low-density amorphous InGaZnO₄ (4.75 g/cm³), In atom (bonded to 5 O at 2.03 to 2.28 Å), defect-free, quenched sample 1
functional: HSE06 on r²SCAN geometries
remark: such values missed their lab check, which had only other elements; a learned potential made the glass
¹¹⁵In quadrupolar coupling constant C_Q: 243 MHz